DFT results

Within r2SCAN, HfZr in P-6m2 (at 3 GPa) is found to have a DOS within ~0.2 eV of E_F of 0.745 states/eV per atom and a mean carrier speed at the Fermi energy of 3.707 10⁵ m/s. TiGe2TaO6 in P4/mmm, tetragonal was studied in PBEsol, where its DOS within ~0.2 eV of E_F equals 0.314 states/eV per atom.